We ran r²SCAN+rVV10 on an unsupported (112) nanosheet comprising 8 cationic layers of t-HfO2 (P42/nmc) (indexed on a 3.6 × 3.6 × 5.2 Å cell, with 3 HCl taken up on each face per 36 Å² cell) (remark: not checked against measurements; it may have no barrier to the lower form; only metastable) and found that its surface energy σ (mean of both faces, relative to the crystal and free HCl at 0 K) is -0.28 J m⁻², its total energy referenced to the bulk monoclinic (P21/c) crystal and isolated HCl molecules at T = 0 K is 47.7 meV per cation and its ΔE above the lowest-energy configuration found for the same film is 72 meV per cation.

When the (553) facet of Ni (nickel) (space group Fm-3m, #225) (unreconstructed, vicinal to (111)) is calculated with r²SCAN+rVV10 on rescaled PBEsol geometries (remark: not checked against measurements), the surface energy σ is 2.66 J m⁻². As measured, Ni (Fm-3m) has a mean surface energy of 1.82 J/m².

When a free-standing (010) nanosheet of β-Ga2O3 (C2/m) containing 10 layers of cations (indexed on a 12.2 × 3.0 × 5.8 Å cell, with 2 × (3 O replaced by 2 N) on each face per 69 Å² cell) is calculated with PBEsol on r²SCAN+rVV10 geometries (remark: not checked against measurements; it may have no barrier to the lower form; only metastable), the surface energy σ (mean of both faces, relative to the crystal and free NH3 and H2O at 0 K) is 2.80 J m⁻², the energy relative to the bulk β (C2/m) phase and free NH3 and H2O at 0 K is 603.6 meV per cation, the total energy change from the clean film per replacement of 3 O by 2 N, with NH3 uptake and H2O release (exothermic if negative) is 3.098 eV and the unsigned vacuum potential jump ΔV_vac between opposite faces is 0.03 eV.

When a free-standing rock-salt (Fm-3m) AlN(100) slab with 8 cation layers (2×2 cell, with 3 H2O taken up on each face per 32 Å² cell) is calculated with PBEsol on r²SCAN+rVV10 geometries (remark: the same calculation in r2SCAN+rVV10 missed its lab check; it may have no barrier to the lower form; only metastable), the surface energy σ (mean of both faces, relative to the crystal and free H2O at 0 K) is -1.10 J m⁻² and the total-energy change on adsorption per H2O added to the pristine slab (negative if stabilizing) is -1.765 eV.

We ran LDA on r²SCAN+rVV10 geometries on a freestanding (101)-oriented nonpolar Pbcn Hf0.5Zr0.5O2 thin film with a thickness of 12 cation layers (indexed on a 4.9 × 5.7 × 5.2 Å cell, Hf and Zr in alternate planes, bare) (remark: not checked against measurements; it may have no barrier to the lower form; only metastable) and found that its surface energy σ (mean of both faces) is 1.61 J m⁻², its relative energy with the bulk monoclinic (P21/c) phase set to zero is 537.8 meV per cation and its unsigned vacuum potential jump ΔV_vac between opposite faces is 0.06 eV.

We ran HSE06 on r²SCAN+rVV10 geometries on a free-standing (110) film of 8 cation layers cut from cubic (fluorite, Fm-3m) CeO2 (with 1 × (3 O replaced by 2 N) on each face per 42 Å² cell) (remark: not checked against measurements) and found that its surface energy σ (mean of both faces, relative to the crystal and free NH3 and H2O at 0 K) is 3.02 J m⁻², its energy relative to the bulk cubic (fluorite, Fm-3m) phase and free NH3 and H2O at 0 K is 979.6 meV per cation, its total energy change from the clean film per replacement of 3 O by 2 N, with NH3 uptake and H2O release (exothermic if negative) is 4.799 eV, its unsigned vacuum potential jump ΔV_vac between opposite faces is 0.00 eV and its IP − IP_bare (each from the bulk valence band edge and averaged over both faces) is -0.74 eV.